According to LDA, MnHg5Se2Te4 in #8 (remark: doubtful: it includes the strain energy of another functional's geometry) has a formation energy of -0.07 eV/atom.
At the PBEsol level, NbSiCSn in #8 shows a formation energy of 0.38 eV/atom.
According to PBEsol, hafnium zirconium nitride (HfZr4N5) in #71 has a formation energy of -1.97 eV/atom.
At the SevenNet-l3i5 (machine-learned potential) level, RbBiRu2O6 in P4/mmm shows a formation energy of -0.99 eV/atom.
According to r²SCAN+rVV10, ScInSiS in P3m1 has a formation energy of -0.76 eV/atom.
At the MACE-MPA-0 (machine-learned potential) level, intermetallic MgAl5 in #10 shows a formation energy of 0.01 eV/atom.
At the PBE level, GeGa2Sb2Te7 in P-3m1 (remark: doubtful: it includes the strain energy of another functional's geometry) shows a formation energy of -0.13 eV/atom.
At the PBEsol level, GeSi3O8 in #71 shows a formation energy of -2.55 eV/atom.
At the BLYP level, In5GaPAs5 in P3m1 (remark: doubtful: it includes the strain energy of another functional's geometry) shows a formation energy of -0.25 eV/atom.
At the PBE level, Zn3S2Se in #156 (remark: doubtful: it includes the strain energy of another functional's geometry) shows a formation energy of -0.76 eV/atom.
At the PBEsol level, HgAgClBr in #156 shows a formation energy of -0.23 eV/atom.
According to r²SCAN+D3(BJ), MgCd2ZnO4 in P3m1 (remark: doubtful: it includes the strain energy of another functional's geometry) has a formation energy of -1.66 eV/atom.